formula & symmetry & case & theory & remark & result \\
\hline
CaCrO4 & I41/amd & (100) surface & band alignment (HSE06, as a correction to r²SCAN) & - & barrier for electrons from GaAs by HSE06 -0.86 eV; barrier for holes from GaAs by HSE06 3.34 eV; limiting barrier from GaAs by HSE06 at the most stable face -0.86 eV \\
rhombohedral K$_2$PbBe$_2$F$_8$(11$\bar{2}$0) slab & #166 & against: GaAs & band alignment (HSE06, as a correction to r²SCAN+rVV10) & the crystal distorts in a learned potential & barrier for electrons from GaAs by HSE06 1.86 eV; barrier for holes from GaAs by HSE06 3.81 eV; limiting barrier from GaAs by HSE06 1.86 eV \\